compound & system & method & remark & result \\
\hline
bare Ru(0001) & TiBr4 adsorbed on a full inhibitor layer of aniline (bound by aniline → C6H6N* + ½ H2; 1.9 per nm²), 1.57 nm² cell & transition-state theory on optB88-vdW//r²SCAN+rVV10 & not checked against measurements; with estimated vibrations & Arrhenius activation energy for molecular desorption (400 °C) 1.34 eV; log10 of the first-order rate constant for molecular desorption in s⁻¹ at 250 °C 4.5; log10 of the first-order rate constant for molecular desorption in s⁻¹ at 400 °C 7.4; log10 of the first-order rate constant for molecular desorption in s⁻¹ at 550 °C 9.3 \\
amorphous HfO$_{2}$ surface bearing 6.7 OH groups per nm² & reaction O-H* + ZrCl4 → O-ZrCl3* + HCl at a full inhibitor layer of aniline (bound by aniline + OH* → C6H6N* + H2O; 4.2 per nm²), 1.19 nm² slab cell, gas phase at 10 Pa & transition-state theory on ωB97M-V//r²SCAN+rVV10 & not checked against measurements; one patch of a glass that a learned potential made; with estimated vibrations & log10(r$_{net}$ / s⁻¹) per site at 150 °C, competing reactions neglected -4.3; log10(r$_{net}$ / s⁻¹) per site at 250 °C, competing reactions neglected -3.8; log10(r$_{net}$ / s⁻¹) per site at 350 °C, competing reactions neglected -3.5 \\
clean (100) surface of TiN & reaction [C6H5N]H* + TiBr4 → [C6H5N]TiBr3* + HBr at a full inhibitor layer of aniline (bound by aniline → C6H6N* + ½ H2; 4.5 per nm²), less one molecule per cell,, 1.78 nm² slab cell, gas phase at 10 Pa & transition-state theory on rev-vdW-DF2//r²SCAN+rVV10 & not checked against measurements; from a constrained structure, not a true saddle; the top may be a constrained point on the way into the layer; with estimated vibrations & log10(r$_{net}$ / s⁻¹) per site at 250 °C, competing reactions neglected -3.6; log10(r$_{net}$ / s⁻¹) per site at 400 °C, competing reactions neglected -3.0; log10(r$_{net}$ / s⁻¹) per site at 550 °C, competing reactions neglected -2.6 \\
amorphous SiO$_{2}$ surface with an OH density of 4.1 nm⁻² and chemisorbed O-Ru(EtCp)* formed when Ru(EtCp)(NC4H4) reacts at O-H* and releases pyrrole & reaction Ru(EtCp)* + H2 → RuH* + EtCpH, slab cell with a surface area of 1.45 nm² & optB88-vdW//r²SCAN+rVV10 & not checked against measurements; from a constrained structure, not a true saddle; one patch of a glass that a learned potential made; the precursor's own reaction is doubtful; the reference surface relaxed to a lower form; the slab has a lower form & transition-state energy relative to the separated reactants 0.76 eV \\
clean W(110) & reaction MoO2Cl2 → MoO2Cl* + Cl* at a full inhibitor layer of butanethiol (bound by BuSH → C4H9S* + ½ H2; 6.1 per nm²), less one molecule per cell,, slab cell with a surface area of 1.48 nm² & r²SCAN+rVV10 & not checked against measurements; the inhibitors move aside, over an unknown barrier; the reference layer relaxed to a lower form; the top may be a constrained point on the way into the layer & transition-state energy relative to the separated reactants -0.88 eV \\
clean Cu(111) & reaction [C5H7O2]* + Ru(chd)(CO)3 → [C5H7O2]Ru(chd)(CO)2* + CO (Ru(chd)(CO)3 = tricarbonyl(1,3-cyclohexadiene)ruthenium) at a full inhibitor layer of acetylacetone (enol) (bound by Hacac → C5H7O2* + ½ H2; 2.7 per nm²), 1.48 nm² slab cell, gas phase at 10 Pa & transition-state theory on r²SCAN+rVV10 & not checked against measurements; a structure isn't fully relaxed; from a constrained structure, not a true saddle; the final products' energy is unknown; with estimated vibrations & log10(r$_{net}$ / s⁻¹) per site at 150 °C, competing reactions neglected -22.1; log10(r$_{net}$ / s⁻¹) per site at 250 °C, competing reactions neglected -17.9; log10(r$_{net}$ / s⁻¹) per site at 350 °C, competing reactions neglected -15.1 \\